DFT results

Task: estimate the r²SCAN+rVV10 result for Ti3TaSe8 (R-3m).
Answer: volume-specific absorption cross-section σ_abs/V of a small sphere in H₂O (400–700 nm) 17 μm²/μm³ and volume-specific absorption cross-section σ_abs/V of a small sphere in H₂O (700–1350 nm) 5.3 μm²/μm³

Q: What does r²SCAN give for DyAuPb (F-43m)?
A: The volume-specific absorption cross-section σ_abs/V of a small sphere in H₂O (400–700 nm) is 12 μm²/μm³ and the volume-specific absorption cross-section σ_abs/V of a small sphere in H₂O (700–1350 nm) is 2.1 μm²/μm³.

Task: estimate the r²SCAN result for Mg5ZnIn (P4/mmm).
Answer: volume-specific absorption cross-section σ_abs/V of a small sphere in H₂O (400–700 nm) 8.3 μm²/μm³ and volume-specific absorption cross-section σ_abs/V of a small sphere in H₂O (700–1350 nm) 2.6 μm²/μm³

Task: estimate the r²SCAN result for MoCrRh2 (I4/mmm).
Answer: volume-specific absorption cross-section σ_abs/V of a small sphere in H₂O (400–700 nm) 6.8 μm²/μm³ and volume-specific absorption cross-section σ_abs/V of a small sphere in H₂O (700–1350 nm) 3.1 μm²/μm³

Q: What does r²SCAN give for Ta2VMo (P4/mmm)?
A: The volume-specific absorption cross-section σ_abs/V of a small sphere in H₂O (400–700 nm) is 12 μm²/μm³ and the volume-specific absorption cross-section σ_abs/V of a small sphere in H₂O (700–1350 nm) is 4.2 μm²/μm³.

Task: estimate the r²SCAN result for CsCl-type PrCd.
Answer: volume-specific absorption cross-section σ_abs/V of a small sphere in H₂O (400–700 nm) 19 μm²/μm³ and volume-specific absorption cross-section σ_abs/V of a small sphere in H₂O (700–1350 nm) 5.8 μm²/μm³

Task: estimate the r²SCAN result for YZr2Zn6 (P6/mmm).
Answer: volume-specific absorption cross-section σ_abs/V of a small sphere in H₂O (400–700 nm) 20 μm²/μm³ and volume-specific absorption cross-section σ_abs/V of a small sphere in H₂O (700–1350 nm) 6.6 μm²/μm³

Task: estimate the r²SCAN+rVV10 result for CsTl2ZrBr8 (P2/m).
Answer: volume-specific absorption cross-section σ_abs/V of a small sphere in H₂O (400–700 nm) 1.1 μm²/μm³ and volume-specific absorption cross-section σ_abs/V of a small sphere in H₂O (700–1350 nm) 11 μm²/μm³

Task: estimate the r²SCAN result for Ta2Cr3Ge (P6_3/mmc).
Answer: volume-specific absorption cross-section σ_abs/V of a small sphere in H₂O (400–700 nm) 11 μm²/μm³ and volume-specific absorption cross-section σ_abs/V of a small sphere in H₂O (700–1350 nm) 3.1 μm²/μm³

Q: What does r²SCAN give for Sc3SnN (Cmmm)?
A: The volume-specific absorption cross-section σ_abs/V of a small sphere in H₂O (400–700 nm) is 15 μm²/μm³ and the volume-specific absorption cross-section σ_abs/V of a small sphere in H₂O (700–1350 nm) is 6.5 μm²/μm³.

Task: estimate the r²SCAN result for face-centered cubic Pd.
Answer: volume-specific absorption cross-section σ_abs/V of a small sphere in H₂O (400–700 nm) 14 μm²/μm³ and volume-specific absorption cross-section σ_abs/V of a small sphere in H₂O (700–1350 nm) 2.8 μm²/μm³

Task: estimate the r²SCAN result for LaAuAl (Imm2).
Answer: volume-specific absorption cross-section σ_abs/V of a small sphere in H₂O (400–700 nm) 19 μm²/μm³ and volume-specific absorption cross-section σ_abs/V of a small sphere in H₂O (700–1350 nm) 5.6 μm²/μm³

Q: What does r²SCAN give for Ba2AuZn6Al (C2/m)?
A: The volume-specific absorption cross-section σ_abs/V of a small sphere in H₂O (400–700 nm) is 17 μm²/μm³ and the volume-specific absorption cross-section σ_abs/V of a small sphere in H₂O (700–1350 nm) is 4.3 μm²/μm³.

Q: What does r²SCAN give for Ni2Cu (Immm)?
A: The volume-specific absorption cross-section σ_abs/V of a small sphere in H₂O (400–700 nm) is 17 μm²/μm³ and the volume-specific absorption cross-section σ_abs/V of a small sphere in H₂O (700–1350 nm) is 3.7 μm²/μm³.

Task: estimate the r²SCAN result for YMg5Au6 (P2/m).
Answer: volume-specific absorption cross-section σ_abs/V of a small sphere in H₂O (400–700 nm) 16 μm²/μm³ and volume-specific absorption cross-section σ_abs/V of a small sphere in H₂O (700–1350 nm) 2.2 μm²/μm³

Task: estimate the r²SCAN result for YMg2Ag2Sn2 (R-3m).
Answer: volume-specific absorption cross-section σ_abs/V of a small sphere in H₂O (400–700 nm) 10 μm²/μm³ and volume-specific absorption cross-section σ_abs/V of a small sphere in H₂O (700–1350 nm) 5.0 μm²/μm³